Simulation summary

monoclinic BeHBr in P2₁/c
functional: r2SCAN+rVV10
mass density: 2.84 g cm⁻³
cohesive energy Ec: 3.18 eV atom⁻¹

tetragonal BaZnSbF in P4/nmm
functional: DFT-r2SCAN
mass density: 5.89 g cm⁻³
energy relative to the most stable decomposition products: -22 meV/atom
cohesive energy Ec: 3.74 eV atom⁻¹

cubic ordered Cs₀.₇₅K₀.₂₅Cl in Pm-3m
functional: DFT-PBE
mass density: 2.87 g cm⁻³
energy relative to the most stable decomposition products: 24 meV/atom
cohesive energy Ec: 3.07 eV atom⁻¹

monoclinic CsPdPtSe₃ in C2/m
functional: r2SCAN+rVV10
mass density: 6.71 g cm⁻³
energy relative to the most stable decomposition products: 1 meV/atom
cohesive energy Ec: 3.99 eV atom⁻¹